Computed values

Calculations on Ga2AlSbAs2 (space group P3m1) (-3% uniaxial strain along [11-20]) with PET-OMat-S+D3(BJ) (machine-learned potential) yield a volume of 24.6 A^3/atom.

Calculations on rhombohedral Hf4ZrCN4 (space group No. 160) with DFT-PBEsol yield a volume of 11.6 A^3/atom.